First-principles data

r²SCAN gives KNaHfS3 (C2/m) a magnitude of e²qQ/h at the Hf site of 174 MHz and a highest-frequency Hf NQR line of 37.2 MHz.